Computed values

Formula; Symmetry; Case; Method; Remark; Result
calcium indium oxide Ca4In2O; I41/amd, no. 141; (0 0 1) surface, 6.8 Å film; HSE; doubtful; electronic density of states near the Fermi level (within about 0.2 eV) 0.576 states/eV per atom
indium fluoride In2F3; C2/m, no. 12; (0 1 0) surface, 8.6 Å film; HSE; -; EA 3.11 eV
tantalum niobium carbide TaNb2C3; P4/nmm, no. 129; -; HSE; -; electronic density of states near the Fermi level (within about 0.4 eV) 0.268 states/eV per atom
CrPt2Ni intermetallic; P4/mmm, no. 123; W atom occupying a Cr lattice site (WCr), 12.5% W; PBEsol+DMFT; -; "largest paramagnetic-state d-shell local moment at long times 3.656 μ_B; largest unscreened (instantaneous) d-shell local moment 3.869 μ_B"
Zn4SeS2Te; I-4, no. 82; -; Stillinger-Weber (force field); -; "shear modulus (VRH average) 34.96 GPa; VRH-averaged elastic modulus E 91.78 GPa; highest zone-center phonon frequency of the computed cell 436.4 cm-1; enthalpy of mixing ΔH_mix from the I-42m end members Zn4Se3Te and Zn4S3Te -0.060 meV/atom; polycrystalline Poisson's ratio ν (Hill average) 0.313; isotropic aggregate VP 5.148 km s⁻¹"
GdHg intermetallic; -; thin (110)-oriented layer, about 13 Å thick, with Lu for the outermost Gd; r²SCAN; -; calculated band gap Eg 0.00 eV
IrPd2Sn4 intermetallic; R-3m, no. 166; -; PET-OMat-S (machine-learned potential); -; mean atomic volume 21.5 A^3/atom
tantalum niobium aluminum boride TaNb2AlB8; P6/mmm, no. 191; W atom occupying a Ta lattice site (WTa), 1 in 4; GGA-PBEsol; -; electronic density of states near the Fermi level (within about 0.4 eV) 0.255 states/eV per atom
CoNiCu2; R-3m; -; PBEsol+DMFT; -; "largest paramagnetic-state d-shell local moment at long times 0.984 μ_B; largest unscreened (instantaneous) d-shell local moment 1.644 μ_B; quasiparticle mass renormalisation 2.559"
CrMn2Co; P4/mmm; (110) surface, 4.0 Å film; optPBE-vdW; doubtful; total magnetic moment per atom 1.08 Bohr magnetons per atom
Ga2AlPAs2; Imm2; -; PET-OMat-S (machine-learned potential); -; frequency of the lowest Γ-point optical mode (negative values denote imaginary frequencies) 75.61 cm-1
Ni2AgSn4 intermetallic; R-3m, no. 166; (10-11) surface, 10.9 Å film; HSE; -; calculated band gap Eg 0.00 eV